DFT results

Compound, Space group, System, Functional, Remark, Formation energy per atom [eV per atom]
TaHf2S5Te, No. 8, "two-dimensional (2D) nanosheet, 1 ML", MS-PBEl, doubtful: it includes the strain energy of another functional's geometry, -1.23
RuCr3V3Mn, No. 47, -, SevenNet-l3i5 (machine-learned potential), -, -0.12
HfMgN2, No. 166, -, GAM, doubtful: it includes the strain energy of another functional's geometry, -0.80
ScAu2Zn2Ga, P-3m1, -, PET-OMAD-S (machine-learned potential), -, -0.45